DFT results

Compound & Symmetry & Functional & Volume [Å³/atom] \\
\hline
CuInSSe & Cc, monoclinic & DFT-PBE & 24 \\